Calculations on a F–Ga defect pair (F_O–Ga_Sn) in rutile stannic oxide (charge +1, spin 1/2, about Cs symmetry) with DD-PBE0 on HSE06 geometries yield a summed spin population Σρ(F) of 0.00 electrons, a summed spin population Σρ(Ga) of -0.01 electrons, a summed spin population Σρ(O) of 1.02 electrons and a summed spin population Σρ(Sn) of -0.01 electrons. With PBEsol on HSE06 geometries, we obtain for a F–In defect pair (F_N–In_Ga) in gallium(III) nitride (charge +1, spin 1/2, about Cs symmetry) (remark: this charge is never the stable one) a summed spin population Σρ(F) of 0.13 electrons, a summed spin population Σρ(Ga) of 0.18 electrons, a summed spin population Σρ(In) of 0.27 electrons and a summed spin population Σρ(N) of 0.42 electrons. Calculations on a F–Fe defect pair (F_O–Fe_Ga) in beta-gallium(III) oxide (charge +1, spin 5/2, on the O site with 3 Ga at a mean 1.91 Å and the Ga site with 6 O at a mean 2.00 Å, about C1 symmetry) with r2SCAN on HSE06 geometries yield a summed spin population Σρ(F) of 0.04 electrons, a summed spin population Σρ(Fe) of 4.20 electrons, a summed spin population Σρ(Ga) of 0.04 electrons and a summed spin population Σρ(O) of 0.72 electrons. Calculations on Nb on Zr's site next to interstitial F in monoclinic ZrO2 [P21/c] (charge -1, spin 1/2, about C1 symmetry) with r2SCAN on HSE06 geometries yield a summed spin population Σρ(F) of 0.00 electrons, a summed spin population Σρ(Nb) of 0.74 electrons, a summed spin population Σρ(O) of 0.19 electrons and a summed spin population Σρ(Zr) of 0.06 electrons. Calculations on a F–H defect pair (F_O–H_i) in hexagonal germania (charge +1, spin 1/2, about C1 symmetry) with DD-PBE0 on HSE06 geometries (remark: this charge is never the stable one) yield a summed spin population Σρ(F) of 0.00 electrons, a summed spin population Σρ(Ge) of 0.51 electrons, a summed spin population Σρ(H) of 0.01 electrons and a summed spin population Σρ(O) of 0.48 electrons. Calculations on a F–Y defect pair (F_O–Y_Hf) in monoclinic hafnia [P21/c] (charge -1, spin 1/2, on the O site with 3 Hf at a mean 2.08 Å, about C1 symmetry) with HSE06 yield a summed spin population Σρ(F) of 0.01 electrons, a summed spin population Σρ(Hf) of 0.64 electrons, a summed spin population Σρ(O) of 0.35 electrons and a summed spin population Σρ(Y) of 0.00 electrons. With DD-PBE0 on HSE06 geometries, we obtain for a F–vacancy defect pair (F_O–V_Mg) in magnesia (charge +1, spin 1, about Cs symmetry) (remark: HSE06, which gave the structure, may spread the hole too far) a summed spin population Σρ(F) of 0.00 electrons, a summed spin population Σρ(Mg) of -0.03 electrons and a summed spin population Σρ(O) of 2.03 electrons. With r2SCAN on HSE06 geometries, we obtain for a F–Ti defect pair (F_O–Ti_Hf) in HZO [Pc] (polar orthorhombic phase, Hf and Zr in alternate (001) planes, charge +2, spin 1/2, on the O site with 1 Hf and 2 Zr at a mean 2.11 Å, about C1 symmetry) a summed spin population Σρ(F) of 0.00 electrons, a summed spin population Σρ(Hf) of -0.01 electrons, a summed spin population Σρ(O) of 1.05 electrons, a summed spin population Σρ(Ti) of -0.03 electrons and a summed spin population Σρ(Zr) of -0.01 electrons. Calculations on a Se–F defect pair (Se_Si–F_i) in silicon (charge 0, spin 1/2, about Cs symmetry) with PBEsol on HSE06 geometries (remark: probably depends on the cell's size; sensitive to the k-mesh) yield a summed spin population Σρ(F) of 0.01 electrons, a summed spin population Σρ(Se) of 0.03 electrons and a summed spin population Σρ(Si) of 0.95 electrons.